[DFT-r2SCAN] C4ZnZr6 (space group Cmcm): states at the Fermi level per eV per atom of its element (Zr 4d) = 0.56, states at the Fermi level per eV per atom of its element (Zn 3d) = 0.029, states at the Fermi level per eV per atom of its element (C 2p) = 0.10
[DFT-r2SCAN] Ga6Mg2Ni (space group C2/m): colour CIELAB (L*) = 87, colour CIELAB (a*) = 1, colour CIELAB (b*) = 1, colour CIELAB (C*) = 2
[r²SCAN+U+rVV10] NiO4Te (space group P2/m): shear modulus = 47.0 GPa, Young's modulus = 116 GPa, Poisson ratio = 0.23, density = 5.83 g/cm³, hydrostatic bulk modulus = 44.2 GPa, universal anisotropy index = 7.3
[r²SCAN+rVV10] CrNa3Pu2Te6 (space group C2/m): nearest neighbours (Cr–Te) = 2.84 Å, nearest neighbours (Pu–Te) = 3.11 Å, nearest neighbours (Na–Te) = 3.15 Å
[DFT-HSE06] Ba2SbSe5Te (space group Cmc2_1): calculated band gap = 0.00 eV
[DFT-r2SCAN] MgHfIrPt (space group I-4m2): nearest neighbours (Hf–Ir) = 2.79 Å, nearest neighbours (Mg–Ir) = 2.79 Å, nearest neighbours (Mg–Pt) = 2.79 Å
[DFT-r2SCAN] La2Ag3Al4Sn (space group P-4m2): colour CIELAB (L*) = 79, colour CIELAB (a*) = 2, colour CIELAB (b*) = 0.00, colour CIELAB (C*) = 2
[DFT-r2SCAN] Au2Ga3La (space group P6/mmm): quadrupole coupling size (Ga) = 13.0 MHz, highest NQR line (Ga) = 6.84 MHz
[DFT-r2SCAN] Y2CuAs (space group Amm2): volume = 22.0 Å³ per atom
[DFT-r2SCAN] B2CaEu2O6 (space group C2/m): volume = 12.4 Å³ per atom
[r²SCAN+U] Sr3YFeO6 (space group R-3c): field gradient Vzz (Y) = -17.4 ×10²¹ V/m², field gradient's asymmetry (Y) = 0.00, field gradient Vzz (O) = 2.32 ×10²¹ V/m², field gradient's asymmetry (O) = 0.55, quadrupole coupling size (O) = 1.44 MHz, highest NQR line (O) = 0.410 MHz
[DFT-r2SCAN] Au9LaSn2 (space group R-3m), 119Sn Mössbauer spectrum: isomer shift against CaSnO3 or SnO2 (Sn) = 2.93 mm/s, quadrupole splitting (Sn) = 0.23 mm/s, field gradient Vzz (Sn) = -2.73 ×10²¹ V/m², field gradient's asymmetry (Sn) = 0.00